Simulation summary

We ran RPBE on rescaled r2SCAN geometries on a free-standing (110) slab, 1.21 nm thick, of intermetallic NiAl (No. 221) (6 atomic layers, with 8.6 O atoms/nm² adsorbed in an ordered layer on the top face) and found that its Fermi-level DOS normalized per conductor atom is 0.388 states/(eV atom). When a random distribution of P on the Co sublattice of Co (No. 194) (3.1 per 100 lattice sites, begun with parallel moments) is calculated with r2SCAN on PBEsol geometries (remark: this functional tends to overestimate metals' moments), the electronic density of states at the Fermi energy, N(E<sub>F</sub>) is 0.75 states/(eV atom). When a free-standing (110) slab, 0.64 nm thick, of intermetallic IrAl (No. 221) (3 atomic layers, with 7.9 H atoms/nm² adsorbed in an ordered layer on the top face) is calculated with PBEsol + non-self-consistent spin-orbit coupling on rescaled r2SCAN geometries, the Fermi-level DOS normalized per conductor atom is 0.523 states/(eV atom). We ran PBEsol on rescaled r2SCAN geometries on a free-standing (0001) slab, 1.11 nm thick, of MoP (molybdenum phosphide) (No. 187) (7 atomic layers, both faces P-terminated) and found that its electronic density of states at the Fermi energy, N(E<sub>F</sub>) is 0.348 states/(eV atom). We ran LDA on PBEsol geometries on a random distribution of Al on the Zr sublattice of ZrN (zirconium nitride) (No. 225) (2.9 per 100 lattice sites, or 6% of the Zr sites) and found that its electronic density of states at the Fermi energy, N(E<sub>F</sub>) is 0.33 states/(eV atom). When vacancies created by randomly removing Si atoms in NiSi<sub>2</sub> (nickel silicide) (No. 225) (2.9 per 100 lattice sites, or 4% of the Si sites) is calculated with PBEsol, the electronic density of states at the Fermi energy, N(E<sub>F</sub>) is 0.26 states/(eV atom). We ran r2SCAN on PBEsol geometries on antisite mixing between the sublattices of intermetallic Al<sub>3</sub>Lu (No. 221) (long-range order parameter 0.00, where 1 is ordered and 0 random) (remark: the lattice partly rebuilt itself on relaxing; a cell changed shape, which a film might not allow) and found that its electronic density of states at the Fermi energy, N(E<sub>F</sub>) is 0.44 states/(eV atom) and its per-atom energy increase over the pristine crystal is 0.220 eV per atom. When a random distribution of O on the N sublattice of TaN (tantalum nitride) (No. 187) (5.9 per 100 lattice sites, or 12% of the N sites) is calculated with LDA on PBEsol geometries, the electronic density of states at the Fermi energy, N(E<sub>F</sub>) is 0.19 states/(eV atom). When a free-standing 0.62 nm diameter [100] nanowire of NbAs (I41md) (6 atoms per repeat, as Nb3As3) is calculated with RPBE on rescaled r2SCAN geometries, the electronic density of states at the Fermi energy, N(E<sub>F</sub>) is 0.772 states/(eV atom). We ran r2SCAN on a free-standing 0.73 nm thick (11-20) film of WC (P-6m2) (5 atomic layers) (remark: magnetic here, unlike the bulk, perhaps spuriously; functionals differ widely on its moments) and found that its electronic density of states at the Fermi energy, N(E<sub>F</sub>) is 0.253 states/(eV atom). We ran PBEsol on rescaled r2SCAN geometries on a free-standing (0001) slab, 0.43 nm thick, of Ru (No. 194) (2 atomic layers) and found that its electronic density of states at the Fermi energy, N(E<sub>F</sub>) is 1.05 states/(eV atom). When a freestanding 1.04-nm-diameter nanowire oriented along the [100] direction of CoSi<sub>2</sub> (cobalt silicide) (No. 225) (36 atoms per repeat, as Co12Si24) is calculated with r2SCAN (remark: magnetic here, unlike the bulk, perhaps spuriously), the electronic density of states at the Fermi energy, N(E<sub>F</sub>) is 0.214 states/(eV atom). When randomly placed Al atoms on Cu sites in CuAl (C2/m) (6.0 per 100 lattice sites, or 12% of the Cu sites) is calculated with LDA on PBEsol geometries, the electronic density of states at the Fermi energy, N(E<sub>F</sub>) is 0.25 states/(eV atom). We ran RPBE on rescaled PBEsol geometries on a free-standing (110) slab, 2.4 nm thick, of intermetallic CoAl (No. 221) (12 atomic layers) and found that its electronic density of states at the Fermi energy, N(E<sub>F</sub>) is 0.410 states/(eV atom). When a free-standing (100) slab, 1.94 nm thick, of intermetallic RuAl (No. 221) (13 atomic layers, both faces Al-terminated) is calculated with r2SCAN, the electronic density of states at the Fermi energy, N(E<sub>F</sub>) is 0.590 states/(eV atom). We ran r2SCAN on PBEsol geometries on randomly located oxygen interstitial defects (O_i) in TiSi<sub>2</sub> (titanium silicide) (No. 63) (12.1 per 100 lattice sites) (remark: a cell changed shape, which a film might not allow) and found that its electronic density of states at the Fermi energy, N(E<sub>F</sub>) is 0.36 states/(eV atom). We ran PBEsol on rescaled r2SCAN geometries on a free-standing 3.98 nm thick (110) film of Ta (Im-3m) (17 atomic layers) and found that its electronic density of states at the Fermi energy, N(E<sub>F</sub>) is 1.27 states/(eV atom). When randomly placed Ta vacancies in TaSi2 (P6222) (12.2 per 100 lattice sites, or 37% of the Ta sites) is calculated with r2SCAN on PBEsol geometries, the electronic density of states at the Fermi energy, N(E<sub>F</sub>) is 0.32 states/(eV atom). When a random distribution of Si on the W sublattice of W (No. 229) (12.0 per 100 lattice sites) is calculated with r2SCAN on PBEsol geometries, the electronic density of states at the Fermi energy, N(E<sub>F</sub>) is 0.41 states/(eV atom). When a freestanding 1.64-nm-diameter nanowire oriented along the [111] direction of Mo (No. 229) (37 atoms per repeat) is calculated with PBEsol + non-self-consistent spin-orbit coupling on rescaled r2SCAN geometries, the electronic density of states at the Fermi energy, N(E<sub>F</sub>) is 0.805 states/(eV atom). We ran r2SCAN on PBEsol geometries on vacancies created by randomly removing Ti atoms in intermetallic TiAl (No. 123) (2.9 per 100 lattice sites, or 6% of the Ti sites) and found that its electronic density of states at the Fermi energy, N(E<sub>F</sub>) is 0.79 states/(eV atom). We ran r2SCAN on PBEsol geometries on vacancies created by randomly removing Ni atoms in Ni<sub>3</sub>Si (nickel silicide) (No. 221) (5.8 per 100 lattice sites, or 8% of the Ni sites) and found that its electronic density of states at the Fermi energy, N(E<sub>F</sub>) is 0.47 states/(eV atom). We ran PBEsol on randomly located hydrogen interstitial defects (H_i) in Ir (No. 225) (12.0 per 100 lattice sites) and found that its electronic density of states at the Fermi energy, N(E<sub>F</sub>) is 0.83 states/(eV atom). We ran PBEsol on randomly placed Si vacancies in RuSi (Pm-3m) (6.1 per 100 lattice sites, or 12% of the Si sites) and found that its electronic density of states at the Fermi energy, N(E<sub>F</sub>) is 0.46 states/(eV atom). When vacancies created by randomly removing Si atoms in PtSi (platinum silicide) (No. 62) (6.0 per 100 lattice sites, or 12% of the Si sites) is calculated with PBEsol (remark: the perfect host distorts too; a cell changed shape, which a film might not allow), the electronic density of states at the Fermi energy, N(E<sub>F</sub>) is 0.25 states/(eV atom). When a free-standing (110) slab, 0.76 nm thick, of Cu (No. 225) (6 atomic layers, with 5.5 H atoms/nm² adsorbed in an ordered layer on the top face) is calculated with r2SCAN, the Fermi-level DOS normalized per conductor atom is 0.239 states/(eV atom). When a free-standing (110) slab, 0.72 nm thick, of intermetallic Al<sub>3</sub>Sc (No. 221) (5 atomic layers, both faces Al-terminated, with 4.2 H atoms/nm² adsorbed in an ordered layer on the top face) is calculated with RPBE on rescaled r2SCAN geometries, the Fermi-level DOS normalized per conductor atom is 0.507 states/(eV atom). We ran r2SCAN on PBEsol geometries on vacancies created by randomly removing Si atoms in IrSi (iridium silicide) (No. 62) (6.0 per 100 lattice sites, or 12% of the Si sites) (remark: a cell changed shape, which a film might not allow) and found that its electronic density of states at the Fermi energy, N(E<sub>F</sub>) is 0.27 states/(eV atom). When a random distribution of Rh on the Si sublattice of RhSi (rhodium silicide) (No. 62) (3.0 per 100 lattice sites, or 6% of the Si sites) is calculated with PBEsol (remark: a cell changed shape, which a film might not allow), the electronic density of states at the Fermi energy, N(E<sub>F</sub>) is 0.41 states/(eV atom). We ran r2SCAN on PBEsol geometries on a random distribution of Rh on the Al sublattice of intermetallic RhAl (No. 221) (6.1 per 100 lattice sites, or 12% of the Al sites) and found that its electronic density of states at the Fermi energy, N(E<sub>F</sub>) is 0.53 states/(eV atom). When vacancies created by randomly removing Mo atoms in MoSi<sub>2</sub> (molybdenum silicide) (No. 139) (3.2 per 100 lattice sites, or 10% of the Mo sites) is calculated with LDA on PBEsol geometries, the electronic density of states at the Fermi energy, N(E<sub>F</sub>) is 0.089 states/(eV atom). We ran LDA on PBEsol geometries on amorphous-phase Ir<sub>80</sub>Si<sub>20</sub> (melt-quenched) (remark: a learned potential made the glass) and found that its Fermi-level density of states is 0.83 states/(eV atom).